Calculated properties

PBEsol run on Fe2Pt (P-3m1) finished: DOS near EF (about ±0.2 eV) = 1.225 states/eV per atom, spin polarization ratio near the Fermi energy = -75.65 %, maximum site-projected spin moment = 2.879 μB